First-principles data

ordered In2Al2.5Ga0.5As4Bi [C2]
functional: r²SCAN
mean separation ⟨d⟩ between aluminum and its 4 closest neighbors: 2.552 Å
mean separation ⟨d⟩ between gallium and its 4 closest neighbors: 2.600 Å